Calculated properties

## free-standing HfO₂ slab (parent phase: polar orthorhombic Pca21, orientation: (001), cation layers: 8), polar direction c, 26 Å² surface cell with 1 F⁻ attached to the positive face and 1 O exchanged for F on the negative face
r2SCAN+rVV10 results
remark: not checked against measurements
mean bond length of O bound to 4 cations (at the polarization's positive face): 2.18 Å
mean Bader charge of O bound to 4 cations (at the polarization's positive face): -1.35 e

## free-standing ZrO₂ slab (parent phase: polar orthorhombic Pca21, orientation: (111), cation layers: 5), bulk polarization along c, 1×2 supercell, F⁻ bound to the positive termination and F in place of O on the negative one, 3 of each per 92 Å² cell
r2SCAN+rVV10 results
remark: not checked against measurements
mean bond length of O bound to 4 cations (at the polarization's negative face): 2.19 Å
mean Bader charge of O bound to 4 cations (at the polarization's negative face): -1.34 e

## a free-standing (01-11) film of 6 cation layers cut from hexagonal (P-3m1) La2O3, indexed on a 3.9 × 3.9 × 6.1 Å cell, 2×1 cell, with 3 HCl taken up on each face per 55 Å² cell
r2SCAN+rVV10 results
remark: not checked against measurements; sensitive to the arrangement of H
mean bond length of O bound to 4 cations (at the face with the lower vacuum level): 2.40 Å
mean Bader charge of O bound to 4 cations (at the face with the lower vacuum level): -1.36 e
mean bond length of O bound to 5 cations (at the face with the lower vacuum level): 2.59 Å
mean Bader charge of O bound to 5 cations (at the face with the lower vacuum level): -1.39 e
mean bond length of OH bound to 5 cations (at the face with the lower vacuum level): 2.74 Å
mean Bader charge of OH bound to 5 cations (at the face with the lower vacuum level): -0.80 e

## slab model of the monoclinic Hf₀.₅Zr₀.₅O₂ (001) surface (P21/c, free-standing, 6 cation layers), Hf and Zr on alternating planes, each surface covered with 1 HCl per 27 Å² cell
r2SCAN+rVV10 results
remark: not checked against measurements; sensitive to the arrangement of H
mean bond length of O bound to 4 cations (at the face with the higher vacuum level): 2.20 Å
mean Bader charge of O bound to 4 cations (at the face with the higher vacuum level): -1.36 e
mean bond length of OH bound to 2 cations (at the face with the higher vacuum level): 2.15 Å
mean Bader charge of OH bound to 2 cations (at the face with the higher vacuum level): -0.67 e